double perovskite La$_2$CoMnO$_6$ (#14) by SOGGA -> density of electronic states g(E) within roughly 0.4 eV on either side of the Fermi level 0.376 states/eV per atom, spin polarization near E$_F$ -88.11 %, maximum local spin moment 2.763 μB
ScHf$_2$Al$_9$ (#123), neutral aluminum vacancy (site 4 of 4), 24-atom cell by r²SCAN+SOC -> density of electronic states g(E) within roughly 0.4 eV on either side of the Fermi level 0.340 states/eV per atom
Sr$_4$Pt$_2$Cu$_6$PbAs$_7$ (#5), close pair by DFT (PBEsol) -> density of electronic states g(E) within roughly 0.4 eV on either side of the Fermi level 0.372 states/eV per atom
AgZn$_2$MnS$_4$ (#121), gallium on the zinc site, 1 in 8 by hybrid DFT (HSE06) -> density of electronic states g(E) within roughly 0.4 eV on either side of the Fermi level 0.218 states/eV per atom, spin polarization near E$_F$ 96.01 %, total magnetic moment per cell 17 μB, maximum local spin moment 4.314 μB
CsCl-type PdAl, hafnium on the palladium site, 3.7% Hf by DFT (PBEsol) -> density of electronic states g(E) within roughly 0.4 eV on either side of the Fermi level 0.346 states/eV per atom
YRhAl$_4$Ge$_2$ (#166), nickel on the rhodium site, 1 in 4 by r²SCAN+rVV10 -> density of electronic states g(E) within roughly 0.4 eV on either side of the Fermi level 0.237 states/eV per atom
TiPd$_3$ (#139), neutral titanium vacancy, 32-atom cell by r²SCAN+SOC -> density of electronic states g(E) within roughly 0.4 eV on either side of the Fermi level 0.693 states/eV per atom
Fe$_3$Co$_4$ (#139), neutral cobalt vacancy (14-fold site), 35-atom cell by MS-B86bl -> density of electronic states g(E) within roughly 0.4 eV on either side of the Fermi level 0.479 states/eV per atom, spin polarization near E$_F$ -40.32 %, total magnetic moment per cell 77.11 μB, maximum local spin moment 2.942 μB
Ge$_3$Si$_2$C (#156), neutral germanium on the carbon site, 54-atom cell by BEEF-vdW -> density of electronic states g(E) within roughly 0.4 eV on either side of the Fermi level 0.100 states/eV per atom
Ca$_4$Ir$_4$SO$_{13}$ (#1), middle pair by hybrid DFT (HSE06) (remark: doubtful: the cells may differ in a second way, such as a distortion that only some of them made, so their differences needn't come from the stated change) -> density of electronic states g(E) within roughly 0.4 eV on either side of the Fermi level 0.287 states/eV per atom
Cu$_2$HgGeSe$_2$Te$_2$ (#5), indium on the mercury site, 1 in 4 by DFT (LDA) -> density of electronic states g(E) within roughly 0.4 eV on either side of the Fermi level 0.188 states/eV per atom
Ga$_3$AlN$_2$Sb$_2$ (#1) by DFT (r2SCAN) -> density of electronic states g(E) within roughly 0.4 eV on either side of the Fermi level 0.158 states/eV per atom
V4C3Si (P63/mmc), Ta substituting for V (6-fold site), 4.17% Ta by mBEEF -> density of electronic states g(E) within roughly 0.4 eV on either side of the Fermi level 0.609 states/eV per atom
BaCaMn$_2$O$_5$ (#123) by BEEF-vdW (remark: not the ground state) -> density of electronic states g(E) within roughly 0.4 eV on either side of the Fermi level 0.206 states/eV per atom, spin polarization near E$_F$ 75.34 %, maximum local spin moment 3.579 μB
Sc$_5$FeZn$_4$ (#123), cadmium on the zinc site (next to 8 Sc and 6 Zn), 1 in 16 by r²SCAN+rVV10 -> density of electronic states g(E) within roughly 0.4 eV on either side of the Fermi level 0.691 states/eV per atom
InSbTe$_3$ (#10) by r²SCAN+D4 -> density of electronic states g(E) within roughly 0.4 eV on either side of the Fermi level 0.335 states/eV per atom
Co2Hf3Si4 (C2/m), neutral Co-on-Si antisite (3-fold site), 27-atom cell by OFR2 -> density of electronic states g(E) within roughly 0.4 eV on either side of the Fermi level 0.575 states/eV per atom
Hf$_{18}$BiSi$_{11}$ (#38) by DFT (PBEsol) -> density of electronic states g(E) within roughly 0.4 eV on either side of the Fermi level 0.634 states/eV per atom
Ni$_3$InSnS$_2$ (#166), zinc on the indium site, 1 in 4 by DFT (PBEsol) -> density of electronic states g(E) within roughly 0.4 eV on either side of the Fermi level 0.470 states/eV per atom
LaAg2Si2 (I4/mmm) by SOGGA -> density of electronic states g(E) within roughly 0.4 eV on either side of the Fermi level 0.274 states/eV per atom
NbIr (#123) by v2-sregTM -> density of electronic states g(E) within roughly 0.4 eV on either side of the Fermi level 0.826 states/eV per atom
Pt2Cu (P3m1) by hybrid DFT (HSE06) -> density of electronic states g(E) within roughly 0.4 eV on either side of the Fermi level 0.511 states/eV per atom
Ta$_3$Ni (#223) by hybrid DFT (HSE06) -> density of electronic states g(E) within roughly 0.4 eV on either side of the Fermi level 0.742 states/eV per atom
Ni3In (P63/mmc), Si substituting for Ni, 1 in 18 by HISS -> density of electronic states g(E) within roughly 0.4 eV on either side of the Fermi level 0.245 states/eV per atom, spin polarization near E$_F$ -0.17 %, maximum local spin moment 0.903 μB